Within PET-MAD, by classical dynamics, Ta7Ni7B2P5 (Amm2) (element: Ni, temperature: 1200, vacancies: 2) (remark: an upper limit) is found to have a log10 Ni self-diffusivity (or upper limit) in MD simulations with a universal machine-learned force field at T = 1200 K and 2% Ni-site vacancy concentration of -7.94 cm²/s.
hexagonal Ti3Pb (P63/mmc) was studied in r²SCAN, where its ΔE_f equals -0.14 eV atom⁻¹.
ZnCr2TeSe3 (R-3m) was studied in r²SCAN, where its highest magnetic moment on any atom equals 3.02 Bohr magnetons, its saturation magnetic polarisation J_s equals 0.45 T and its energy change from FM to the most stable non-FM ordering equals 12 meV per magnetic atom.
BaMn2Bi2 (Pnma) was studied in r2SCAN+rVV10, where its ρ equals 7.30 g/cm³, its signed distance to the hull of all other phases (positive above) equals 50 meV per atom and its cohesive energy per atom equals 3.34 eV atom⁻¹.